Calculated properties

compound & space group & functional & result \\
\hline
C24H24CuN6O8S2 & P-1 & r²SCAN+rVV10 & elastic modulus c$_{11}$ 31.7 GPa; elastic modulus c$_{12}$ 20.8 GPa; elastic modulus c$_{13}$ 27.2 GPa; elastic modulus c$_{22}$ 33.7 GPa; elastic modulus c$_{23}$ 15.0 GPa; elastic modulus c$_{33}$ 123 GPa \\
Tl$_3$AsS$_4$ & Pnma, No. 62 & r²SCAN+rVV10 & elastic modulus c$_{44}$ 1.7 GPa; elastic modulus c$_{55}$ 10.0 GPa; elastic modulus c$_{66}$ 10.2 GPa \\
C$_{14}$H$_{38}$N$_4$NiO$_{10}$ & P-1, No. 2 & r²SCAN+rVV10 & elastic modulus c$_{24}$ 2.3 GPa; elastic modulus c$_{25}$ 2.8 GPa; elastic modulus c$_{26}$ 6.9 GPa; elastic modulus c$_{34}$ 2.5 GPa; elastic modulus c$_{35}$ 1.5 GPa; elastic modulus c$_{36}$ 2.9 GPa \\
YPdGe & Imm2, No. 44 & DFT (r2SCAN) & elastic modulus c$_{11}$ 202 GPa; elastic modulus c$_{12}$ 54.3 GPa; elastic modulus c$_{13}$ 108 GPa; elastic modulus c$_{22}$ 150 GPa; elastic modulus c$_{23}$ 66.2 GPa; elastic modulus c$_{33}$ 191 GPa \\
C5H11KO8S & P21 & r²SCAN+rVV10 & elastic modulus c$_{44}$ 6.2 GPa; elastic modulus c$_{55}$ 11.7 GPa; elastic modulus c$_{66}$ 11.6 GPa; elastic modulus c$_{15}$ -0.9 GPa; elastic modulus c$_{25}$ -3.9 GPa; elastic modulus c$_{35}$ -3.1 GPa \\
Y$_3$CuSiS$_7$ & P6$_3$, No. 173 & DFT (r2SCAN) & elastic modulus c$_{11}$ 134 GPa; elastic modulus c$_{12}$ 43.2 GPa; elastic modulus c$_{13}$ 54.8 GPa; elastic modulus c$_{33}$ 92.1 GPa; elastic modulus c$_{44}$ 40.3 GPa \\
BaAgAu$_2$In & I-4m2, No. 119 & DFT (r2SCAN) & elastic modulus c$_{11}$ 76.2 GPa; elastic modulus c$_{12}$ 50.4 GPa; elastic modulus c$_{13}$ 57.4 GPa; elastic modulus c$_{33}$ 92.4 GPa; elastic modulus c$_{44}$ 22.8 GPa; elastic modulus c$_{66}$ 13.6 GPa \\
Hf$_2$ZrN & Pnna, No. 52 & DFT (r2SCAN) & elastic modulus c$_{11}$ 287 GPa; elastic modulus c$_{12}$ 71.9 GPa; elastic modulus c$_{13}$ 84.0 GPa; elastic modulus c$_{22}$ 294 GPa; elastic modulus c$_{23}$ 77.2 GPa; elastic modulus c$_{33}$ 271 GPa \\
C$_{10}$H$_8$Cl$_2$HgN$_2$S$_2$ & C2/c, No. 15 & r²SCAN+rVV10 & elastic modulus c$_{46}$ 0.7 GPa \\
Y5Co5Ga & Cmcm & DFT (r2SCAN) & elastic modulus c$_{44}$ 29.2 GPa; elastic modulus c$_{55}$ 28.6 GPa; elastic modulus c$_{66}$ 31.9 GPa \\
CaV$_2$O$_6$ & C2/m, No. 12 & DFT (r2SCAN) & elastic modulus c$_{44}$ 61.3 GPa; elastic modulus c$_{55}$ 43.7 GPa; elastic modulus c$_{66}$ 52.2 GPa; elastic modulus c$_{15}$ -11.4 GPa; elastic modulus c$_{25}$ -18.5 GPa; elastic modulus c$_{35}$ -42.5 GPa \\
ScMn$_6$GaGe$_5$ & P-6m2, No. 187 & DFT (r2SCAN) & elastic modulus c$_{11}$ 255 GPa; elastic modulus c$_{12}$ 67.7 GPa; elastic modulus c$_{13}$ 62.7 GPa; elastic modulus c$_{33}$ 280 GPa; elastic modulus c$_{44}$ 84.7 GPa \\